{"formula": "Bi2WO6", "sg": "C2/m", "case": "(20-1) surface", "xc": "band alignment in G0W0 (on r2SCAN's bands)", "ionization energy (G0W0) [eV]": 7.73, "electron affinity χ at the G_0W_0 level [eV]": 4.46, "G₀W₀ band-edge margin for HER at pH 7 [eV]": -0.43, "depth of the G₀W₀ valence band maximum below the water oxidation level at pH 7 [eV]": 2.48, "limiting overpotential available for splitting neutral water at the most stable facet from one-shot GW [eV]": -0.43}
{"formula": "ZrNbSi", "sg": "I4/mmm", "case": "(0 0 1)-oriented surface", "xc": "r²SCAN", "surface energy per unit area [J/m^2]": 1.93}
{"formula": "RbLaZr₇O₁₆", "sg": "R3", "xc": "r²SCAN", "crystal density [g cm⁻³]": 5.75, "energy relative to competing phases [meV atom⁻¹]": 14, "cohesive energy Ec [eV per atom]": 7.20}
{"formula": "LiZnGaSi₃S₃", "sg": "Pmc2₁", "xc": "r2SCAN+rVV10", "modulus of elasticity in shear [GPa]": 34, "tensile modulus [GPa]": 88}
{"formula": "Zn₂Ge₃O₈", "sg": "P4₃32", "case": "ion: Cu, by: interstitial, directions: 1", "xc": "a learned potential (on structures that it relaxed and DFT didn't)", "copper interstitial migration energy along the most favorable pathway (machine-learning potential) [eV]": 2.56}
{"formula": "Ru₄GeSi₃", "sg": "R3", "xc": "r²SCAN", "cell volume per atom [Å³/atom]": 13.3}
{"formula": "MoTe₂O₇", "sg": "P1̄", "xc": "HSE", "calculated band gap Eg [eV]": 3.97}
{"formula": "V3Mn4Al", "sg": "Pmmm", "xc": "r²SCAN", "max. atomic moment [μB]": 3.00, "saturation magnetisation μ_0M_s [T]": 0.44, "abs(P(EF)) [%]": 58}